* Y4Al3GaO12 in P-1: HSE06 energy of mixing from YGaO3 and YAlO3 in the Pnma structure 4.647 meV/atom